First-principles data

Task: estimate the HSE06 result for the (110) surface of Tl2Cu2SnSe4 (Fmm2) (16.0 Å film) (remark: doubtful: the cells may differ in a second way, such as a distortion that only some of them made, so their differences needn't come from the stated change).
Answer: computed band gap 1.48 eV

Task: estimate the HSE06 result for the MgSn<sub>2</sub>Sb<sub>2</sub>(100) surface (Cmc2<sub>1</sub>) (7.1 Å thick film) (remark: doubtful: this k-mesh is coarse for a metal).
Answer: work function 4.40 eV

Q: What does HSE06 give for Nb substituting for Ta (site 1 of 3) in Ta5Al3 (Cmmm) (1 in 20)?
A: The density of states within about 0.4 eV of the Fermi level is 0.441 states/eV per atom.

Task: estimate the DSH result for the Rh<sub>P</sub> defect in CuPN<sub>2</sub> (I-42d) (with 6.25% rhodium) (remark: doubtful).
Answer: computed widest gap near the Fermi level 2.291 eV